DFT results

r2SCAN + a Boltzmann size-effect model predicts that OsAl (Pm-3m) ((001) top surface, current in that plane and perpendicular to [100], single crystal with fully diffuse surfaces) (remark: not checked against measurements; its bulk resistivity comes from a calculation that missed its lab check) has a resistivity of a 5 nm wide square wire at 295 K of 13.8 μΩ·cm, a resistivity of a 10 nm wide square wire at 295 K of 10.1 μΩ·cm and a resistivity of a 20 nm wide square wire at 295 K of 8.17 μΩ·cm.
r2SCAN+rVV10//rev-vdW-DF2 predicts that the bimolecular surface reaction of Al(CH₃)₃ and MoO₂Br₂ adsorbates to Al(CH₃)₃Br and MoO₂Br adsorbates on the (321) face of molybdenum (remark: this method puts whole depositions too far uphill) has a Δ_rE for separately adsorbed species of 1.04 eV.
scalar-relativistic r2SCAN gives a neutral Xe atom interacting with a neutral Re atom in vacuum (putative electronic ground state) an E_HOMO at R = 2.6 Å of -4.12 eV, an E_HOMO at R = 2.8 Å of -4.16 eV, an E_HOMO at R = 3 Å of -4.28 eV, an E_HOMO at R = 3.25 Å of -4.44 eV, an E_HOMO at R = 3.5 Å of -4.59 eV and an E_HOMO at R = 3.75 Å of -4.71 eV.
DFT (r2SCAN) gives trigonal SiO₂ (P3₁21) (α-quartz phase, sheared on the (0001) plane in the [-12-10] direction, remaining stresses relaxed to zero) (remark: the indices depend on the axes' setting, which may be turned 180° about c from the usual one) a lowest Γ-point optical mode frequency at a shear strain of 7% (imaginary frequencies given as negative) of 3.20 THz and a lowest Γ-point optical mode frequency at a shear strain of 10.5% (imaginary frequencies given as negative) of 2.56 THz.
DFT (r2SCAN) gives the V_C–Hᵢ pair in 4H-SiC (P6₃mc) (4H, q = -1, C site (4 × Si at 1.89 Å)) (remark: the vacancy's electrons may be shared out unevenly) a q_Bader(Si) averaged over 2 atoms 3.2 Å from the defect center of 2.73 e and a q_Bader(C) averaged over 4 atoms 3.4 Å from the defect center of -2.73 e.
rev-vdW-DF2 predicts that 1T-HfS₂ (monolayer, free-standing), defect: Sb adatom (remark: a further charge may be stable) has a thermodynamically stable charge state with the Fermi level at mid-gap of 1 e.
HISS gives a regular O atom near the interface of amorphous SiO2 on β-Ga2O3(-201) (1.2 Å into the β-Ga2O3 from interface 2, total charge +1, reaction: O-H → H on another O, sought towards the channel's middle) (remark: one path at one site in one model; not checked against measurements) a forward barrier height of 0.94 eV, a back-reaction barrier, E_b,rev of 1.24 eV and an energy of the final state relative to the initial state of -0.30 eV.
transition-state theory on rev-vdW-DF2//r2SCAN+rVV10 gives the reaction CH3S* + H2 → MeSH + H* at a full inhibitor layer of methanethiol (bound by MeSH + OH* → CH3S* + H2O; 4.5 per nm²) on amorphous Al2O3 with 7.2 OH per nm² (1.11 nm² cell, gas at 10 Pa) (remark: r2SCAN+rVV10 missed its lab check on layers' densities and losses; one patch of a glass that a learned potential made; the slab has a lower form) a log₁₀ of the net reaction rate per surface site (s⁻¹) at 150 °C, side reactions ignored of -15.0, a log₁₀ of the net reaction rate per surface site (s⁻¹) at 250 °C, side reactions ignored of -11.6, a log₁₀ of the net reaction rate per surface site (s⁻¹) at 350 °C, side reactions ignored of -9.4 and a log₁₀ of the net reaction rate per surface site (s⁻¹) at 450 °C, side reactions ignored of -7.7.